a-C:H (36 at.% H, C96H54), reaction C=C + HBr → C(Br)-CH of one molecule with one C=C bond, at one 1.32 Å bond picked as typical, with the attacked C bonded to 3 C, and the double bond's other C to 3 C at angles of 116° and 126° to the bond, in the product by r2SCAN+rVV10 (remark: the glass is a bond-switching model) => distance from the attacked C to the double bond's other C 1.52 Å, C–Br distance (attacked atom to the molecule's Br) 2.16 Å, distance d(Br–H) between the molecule's Br and the H being transferred 2.25 Å, distance from the double bond's other C to the transferred H 1.08 Å